Calculations on PaLi2GeSe4 [P2/m, monoclinic] with r2SCAN yield an average volume per atom of 22.9 Å³/atom.
With r2SCAN, we obtain for scandium sesquisulfide [C2/c, monoclinic] a stiffness coefficient c44 of 56.1 GPa, a stiffness coefficient c55 of 46.5 GPa, a stiffness coefficient c66 of 37.9 GPa, a stiffness coefficient c15 of -4.2 GPa, a stiffness coefficient c25 of 14.6 GPa and a stiffness coefficient c35 of 1.9 GPa.
Calculations on Ba2RhAu3Sn4 intermetallic [P-4m2, tetragonal] with r2SCAN yield a nearest-neighbour Au–Sn distance of 2.71 Å, a nearest-neighbour Rh–Sn distance of 2.71 Å and a nearest-neighbour Ba–Rh distance of 3.62 Å.
Calculations on SrMo3B4O12 [P1, triclinic] with r2SCAN+U yield a largest on-site spin moment (sphere-integrated) of 1.72 μB.